transition-state theory on rev-vdW-DF2//r2SCAN+rVV10 (no better than guessing on published processes) predicts that the initial uptake of MoCl5 after the inhibitor aniline (100 Pa; a layer with a one-molecule gap in each cell wherever it stays) on Mo(110) (bare) vs. AlN(0001) (top Al atoms: 75% NH₂, 25% NH₃) (precursor partial pressure 10 Pa) (remark: this method missed its lab check on sticking probabilities; first steps on ideal surfaces, not a film's selectivity; this approach missed its lab check on selectivity; uptake on AlN may be too low; uptake on Mo(110) may be too high) has a log10 of the uptake rate on Mo(110) over that on AlN (250 °C) of 4.6, a log10 of the uptake rate on Mo(110) over that on AlN (400 °C) of 4.7 and a log10 of the uptake rate on Mo(110) over that on AlN (550 °C) of 4.7.